Crystal	Space group	System	Method	Result	lab value
NiAuSn4	P4/mmm	(101) surface, 11.2 Å film	PET-OMat-S (machine-learned potential)	γ_surf 0.36 J/m^2	-
wurtzite-stannite Cu2ZnGeS4	-	-	DFT-HSE06	theoretical largest Eg near the Fermi energy 1.831 eV; theoretical E_gap (HOMO-LUMO) 1.831 eV	band gap 2.0 eV (orthorhombic)
BaMgF4	-	(010) slab, about 7 Å thick, with Cl for the outermost F	DFT (LDA)	theoretical minimum direct energy gap 2.846 eV	-
LiEuPSe4	Ama2, no. 40	neutral europium vacancy (V_Eu), 28-atom cell, from the pure elements	DFT-PBEsol	ΔEf 4.59 eV	-
Y2Fe3Al	P63/mmc, no. 194	(10-10) surface, 13.4 Å film	r2SCAN+rVV10	net spin moment 1.07 Bohr magnetons per atom	-
InAuNiSn	C2/m	(010) surface, 8.3 Å film	DFT-HSE06	work function 4.33 eV	-
HfZr4Se10	C2/m, no. 12	-	HSE06+D3	theoretical minimum direct energy gap 1.102 eV	-
Ni5GaBi	P4/mmm, no. 123	germanium substituting for bismuth (Ge_Bi), 1 in 4	DFT-r2SCAN	ΔE_sub -0.53 eV	-